1. O at the 86° (8 -9 1 5)/(4 -3 -1 -15) asymmetric GB in hcp Ru, minimum-energy arrangement found, solute density 3.86 atoms nm⁻²: PBEsol (remark: not checked against measurements; the solute changed the boundary's structure; a lower structure may exist) mean segregation energy per solute atom from the most favorable site in bulk Ru, negative if bound -2.88 eV